Y4RhIr2 [No. 166] by DFT-r2SCAN => Y 4d PDOS at E_F (states/eV/Y atom) 0.45, Rh 4d PDOS at E_F (states/eV/Rh atom) 0.12, Ir 5d PDOS at E_F (states/eV/Ir atom) 0.13
Nb2Ni9Ga [No. 123] by DFT-r2SCAN => Nb 4d PDOS at E_F (states/eV/Nb atom) 1.27, Ni 3d PDOS at E_F (states/eV/Ni atom) 0.44, Ga 4s PDOS at E_F (states/eV/Ga atom) 0.011, Ga 4p PDOS at E_F (states/eV/Ga atom) 0.59
La5MgTe8 [No. 82] by r2SCAN+rVV10 => La 5d PDOS at E_F (states/eV/La atom) 0.87, La 4f PDOS at E_F (states/eV/La atom) 0.22, Te 5s PDOS at E_F (states/eV/Te atom) 0.013, Te 5p PDOS at E_F (states/eV/Te atom) 0.064
HfZr2Ni3PdAs4 [No. 6] by DFT-r2SCAN => Hf 5d PDOS at E_F (states/eV/Hf atom) 0.23, Zr 4d PDOS at E_F (states/eV/Zr atom) 0.26, Ni 3d PDOS at E_F (states/eV/Ni atom) 0.18, Pd 4d PDOS at E_F (states/eV/Pd atom) 0.068, As 4s PDOS at E_F (states/eV/As atom) 0.006, As 4p PDOS at E_F (states/eV/As atom) 0.067